DFT results

Ag3PO4 (C2/c) | PBE | formation energy -1.10 eV per atom [measured: Ag3PO4 (P-43n): formation enthalpy -988.31 kJ/mol]
PTeAsSe2, freestanding sheet, uniaxial strain ε_yy = +1.5%, y in-plane and ⊥ shortest lattice vector | PBE | lattice parameter a 3.779 Å | b-axis length 10.06 Å | average distance from each atom to its closest neighbor 2.507 Å | height difference Δz between the highest and lowest atoms 5.524 Å | shortest Te–X distance (X in the first shell) 2.639 Å | distance from Te to its farthest first-shell neighbor 2.804 Å
barium strontium zirconium oxide (BaSrZr2O6) (Amm2), uniaxial [001] strain of +2.4% | PBEsol | lattice parameter a 8.269 Å | b-axis length 5.826 Å | c lattice constant 6.036 Å | ρ 5.749 g cm⁻³ | average distance from each atom to its closest neighbor 2.193 Å | shortest Zr–X distance (X in the first shell) 2.051 Å
Sc2O3 (R-3c) | PBE | calculated energy gap 4.13 eV [measured: Sc2O3 (cubic, Ia-3): band gap 6.0 eV]